Calculated properties

With vdW-DF2, we obtain for a Ga-on-B substitution in Pd<sub>2</sub>B (space group Pnnm) (1 in 8) a substitution energy of -0.01 eV.
Calculations on a (11-20)-oriented Pt<sub>2</sub>PdTe<sub>6</sub> surface (space group P-31m) (10.5 Å film) with HSE12s yield a density of states within about 0.2 eV of the Fermi level of 0.334 states/eV per atom.
With LDA (VWN), we obtain for a (001)-oriented ScAu<sub>3</sub> surface (space group Pmmn) (14.9 Å film) (remark: doubtful: it includes the strain energy of another functional's geometry) a surface energy of 1.41 J/m².
With DFT-PBEsol, we obtain for a (010)-oriented Pb<sub>2</sub>Cd<sub>2</sub>S<sub>3</sub>Te surface (space group Cm) (10.2 Å film) an electron affinity of 3.91 eV.
Calculations on a Co-on-Sn substitution in tetragonal SnO (1 in 16) with HSE12 yield a net spin moment of the cell of 3 μB and a largest spin moment on one atom of 2.654 μB.
With DFT (r2SCAN), we obtain for Ni<sub>4</sub>Co<sub>4</sub>Si<sub>3</sub>Ge (space group Pm) a formation energy of -0.32 eV per atom.
Calculations on an I-on-Te substitution (site 6 of 6) in Bi<sub>3</sub>InTe<sub>6</sub> (space group Cm) (1 in 18) with HSE06+D3(BJ) yield a theoretical gap between filled and empty levels of 0.000 eV.
Calculations on ScZrZn2 (space group P4/mmm) with PET-OMAD-S (machine-learned potential) yield a volume of 17.8 Å³ per atom.
Calculations on the (100) surface of MoMn2B4 (space group Immm) (6.0 Å film) with hybrid DFT (HSE06) yield a theoretical band gap of 0.00 eV.
With PET-MAD-S 1.6 (machine-learned potential), we obtain for the (11-20) surface of Mg4RhAu2Ag (space group R-3m) (4.5 Å film) a surface energy of 1.05 J/m².
Calculations on a neutral Pt vacancy (next to 4 Al and 8 Pt) in MgPt<sub>6</sub>Al (space group P4/mmm) (32-atom cell, from the pure elements) with hybrid DFT (HSE06) (remark: doubtful: it includes the strain energy of another functional's geometry) yield a formation energy of 1.73 eV.
With N12, we obtain for the (110) surface of Zr4FeGa (space group P4/mcc) (13.7 Å film) a work function of 2.88 eV.
With optB86b-vdW, we obtain for a slab model of the (100) surface of IrO<sub>2</sub> (about 9 Å thick, with Se for the outermost O) a work function of 5.09 eV.
Calculations on a (11-20)-oriented NiAgAl<sub>3</sub> surface (space group R3m) (8.5 Å film) with HSE12s yield a work function of 4.09 eV.
Calculations on Sn2Si4C5Ge (space group P2) with hybrid DFT (HSE06) yield a lattice constant a of 4.766 Å, a lattice constant b of 4.767 Å and a lattice constant c of 7.405 Å.
With DFT-PBEsol, we obtain for HfTi<sub>2</sub>Se (space group Cmcm) an elastic Debye temperature of 377.4 K.